{"compound": "MgPt2Ni", "space_group": "I4/mmm, no. 139", "method": "DFT-r2SCAN", "density of states within about 0.2 eV of the Fermi level [states/eV per atom]": 0.685, "mean Fermi velocity [10⁵ m/s]": 3.630, "spin polarisation near the Fermi level [%]": -61.04, "largest spin moment on one atom [μB]": 1.047}
{"compound": "Ni6Ga8Al", "space_group": "R-3, no. 148", "system": "(10-11) facet, 11.1 Å slab", "method": "DFT-r2SCAN", "density of states within about 0.2 eV of the Fermi level [states/eV per atom]": 0.408}
{"compound": "Cu2NiO3", "space_group": "Pmmn, no. 59", "system": "(100) facet, 3.9 Å slab", "method": "DFT-PBEsol", "remark": "not the ground state", "density of states within about 0.2 eV of the Fermi level [states/eV per atom]": 0.752, "spin polarisation near the Fermi level [%]": 21.54, "largest spin moment on one atom [μB]": 0.917}
{"compound": "NbCu2", "space_group": "I4/mmm", "method": "r2SCAN+SOC", "density of states within about 0.2 eV of the Fermi level [states/eV per atom]": 0.708, "mean Fermi velocity [10⁵ m/s]": 5.786}
{"compound": "RhCu3Ga3", "space_group": "P63/m", "system": "(0001) surface, 10.3 Å film", "method": "DFT-PBEsol", "remark": "doubtful", "density of states within about 0.2 eV of the Fermi level [states/eV per atom]": 0.379}
{"compound": "Ca2MgAu", "space_group": "P4/mmm, no. 123", "system": "(110) facet, 10.2 Å slab", "method": "r2SCAN+SOC", "remark": "doubtful", "density of states within about 0.2 eV of the Fermi level [states/eV per atom]": 0.743}
{"compound": "TiMnRuSn", "space_group": "F-43m, no. 216", "system": "(110) facet, 8.7 Å slab", "method": "MVS", "remark": "doubtful", "density of states within about 0.2 eV of the Fermi level [states/eV per atom]": 0.663, "spin polarisation near the Fermi level [%]": -10.64, "largest spin moment on one atom [μB]": 3.871}
{"compound": "Ta2Mo5", "space_group": "I4/mmm", "system": "(001) surface, 11.1 Å film", "method": "SOGGA", "density of states within about 0.2 eV of the Fermi level [states/eV per atom]": 1.410}
{"compound": "D019 Ti3Sn", "space_group": "P63/mmc", "method": "r2SCAN+SOC", "density of states within about 0.2 eV of the Fermi level [states/eV per atom]": 1.028}
{"compound": "Fe2Pd8Ag", "system": "(100) slab, thickness ≈ 13 Å, indices referred to the ordered cell", "method": "OFR2", "density of states within about 0.2 eV of the Fermi level [states/eV per atom]": 0.738, "spin polarisation near the Fermi level [%]": -39.67, "largest spin moment on one atom [μB]": 3.412}
{"compound": "SrAuP", "space_group": "P-6m2, no. 187", "system": "(11-20) facet, 6.4 Å slab", "method": "vdW-DF2", "density of states within about 0.2 eV of the Fermi level [states/eV per atom]": 0.161}
{"compound": "MgScNi", "space_group": "P-62m", "system": "(10-10) surface, 18.2 Å film", "method": "optPBE-vdW", "density of states within about 0.2 eV of the Fermi level [states/eV per atom]": 0.865}
{"compound": "Ti2Sn", "space_group": "Cmcm", "system": "(001) surface, 4.4 Å film", "method": "r2SCAN+D3(BJ)", "density of states within about 0.2 eV of the Fermi level [states/eV per atom]": 1.380}
{"compound": "Pt", "system": "(111) film, about 9 Å thick, with Co for the outermost Pt", "method": "PBEsol+SOC", "density of states within about 0.2 eV of the Fermi level [states/eV per atom]": 1.403, "largest spin moment on one atom [μB]": 1.990, "largest orbital moment on one atom, in size [μB]": 0.117}
{"compound": "PtPdCu2", "system": "(110) slab, ≈8 Å thick, Cu → Au substitution at the outermost Cu sites", "method": "DFT-PBEsol", "remark": "doubtful", "density of states within about 0.2 eV of the Fermi level [states/eV per atom]": 0.999}
{"compound": "TmTl", "system": "(110) slab, ≈11 Å thick, Tl → Hg substitution at the outermost Tl sites", "method": "DFT-PBEsol", "density of states within about 0.2 eV of the Fermi level [states/eV per atom]": 4.842, "spin polarisation near the Fermi level [%]": -90.61, "largest spin moment on one atom [μB]": 1.243}
{"compound": "V8Au", "space_group": "I4/mmm", "system": "(110) surface, 12.5 Å film", "method": "vdW-DF3-opt1", "density of states within about 0.2 eV of the Fermi level [states/eV per atom]": 1.399}
{"compound": "RuPdO4", "system": "(010) slab, approximately 10 Å in thickness, {110}-oriented with respect to the parent tetragonal axes", "method": "DFT-r2SCAN", "density of states within about 0.2 eV of the Fermi level [states/eV per atom]": 0.941}
{"compound": "Mg2Zn2Al", "space_group": "P4/mbm, no. 127", "method": "DFT (LDA)", "density of states within about 0.2 eV of the Fermi level [states/eV per atom]": 0.388}
{"compound": "RuIr4Co3", "space_group": "P4/mmm, no. 123", "system": "(110) facet, 3.7 Å slab", "method": "DFT-r2SCAN", "density of states within about 0.2 eV of the Fermi level [states/eV per atom]": 0.852, "spin polarisation near the Fermi level [%]": 5.18, "largest spin moment on one atom [μB]": 2.137}
{"compound": "La2IrAg", "space_group": "R-3m, no. 166", "system": "(11-20) facet, 6.3 Å slab", "method": "DFT-r2SCAN", "density of states within about 0.2 eV of the Fermi level [states/eV per atom]": 0.665}
{"compound": "PtPd2Te3Se3", "space_group": "R3", "method": "r2SCAN+rVV10", "density of states within about 0.2 eV of the Fermi level [states/eV per atom]": 0.406}
{"compound": "TaV2Si6", "space_group": "C222, no. 21", "system": "(001) facet, 12.8 Å slab", "method": "DFT (LDA)", "density of states within about 0.2 eV of the Fermi level [states/eV per atom]": 0.603}
{"compound": "LaRhPF", "space_group": "P4/nmm, no. 129", "system": "(101) facet, 10.7 Å slab", "method": "DFT-PBEsol", "density of states within about 0.2 eV of the Fermi level [states/eV per atom]": 0.311}
{"compound": "BaMg2AuSi", "space_group": "I4mm, no. 107", "method": "HSEsol", "density of states within about 0.2 eV of the Fermi level [states/eV per atom]": 0.340}
{"compound": "Pt7SnSb2", "space_group": "I4/mmm", "method": "r2SCAN+SOC", "density of states within about 0.2 eV of the Fermi level [states/eV per atom]": 0.227}
{"compound": "NbPdSi", "space_group": "Pnma, no. 62", "system": "(110) facet, 6.5 Å slab", "method": "HISS", "density of states within about 0.2 eV of the Fermi level [states/eV per atom]": 0.465}
{"compound": "Ta2MoN3", "space_group": "P-62m, no. 189", "system": "(10-11) facet, 9.7 Å slab", "method": "DFT (LDA)", "density of states within about 0.2 eV of the Fermi level [states/eV per atom]": 0.376}
{"compound": "Ba4Ga", "space_group": "I4/m", "system": "(101) surface, 11.6 Å film", "method": "DFT-r2SCAN", "density of states within about 0.2 eV of the Fermi level [states/eV per atom]": 1.131}
{"compound": "Ti2PdN", "space_group": "R-3m, no. 166", "system": "(11-20) facet, 5.9 Å slab", "method": "DFT-PBEsol", "density of states within about 0.2 eV of the Fermi level [states/eV per atom]": 0.808}
{"compound": "RhCoP", "space_group": "P4/nmm, no. 129", "system": "(100) facet, 3.5 Å slab", "method": "DFT-r2SCAN", "density of states within about 0.2 eV of the Fermi level [states/eV per atom]": 0.512, "spin polarisation near the Fermi level [%]": -22.08, "largest spin moment on one atom [μB]": 1.143}
{"compound": "Ca3Mg4", "space_group": "I4/mmm, no. 139", "system": "(101) facet, 11.1 Å slab", "method": "DFT-r2SCAN", "remark": "doubtful", "density of states within about 0.2 eV of the Fermi level [states/eV per atom]": 0.680}